Computed values

orthorhombic In1 Mg6 Ni2 (Immm, orthorhombic)
functional: r²SCAN
lightness in the CIE L*a*b* color space: 86
CIELAB a*: -1
colour coordinate b*: -2
CIE 1976 a,b chroma: 2

tetragonal Cu1 Ge2 La1 Pt1 (I-4m2, tetragonal)
functional: r²SCAN
lightness in the CIE L*a*b* color space: 73
CIELAB a*: -2
colour coordinate b*: 3
CIE 1976 a,b chroma: 4